Calculated properties

wurtzite AlN in P63mc, Mg on Al's site next to Y on Al's site, charge 0, spin 1/2, about Cs symmetry, nucleus: Mg with 4 N at 1.98 to 2.12 Å, part of the defect, 2.12 Å from the atom with the most spin by PBEsol on HSE06 geometries => quadrupole coupling eQVzz/h of ²⁵Mg 13.0 MHz, net spin on the atom (in its Voronoi cell) 0.004 electrons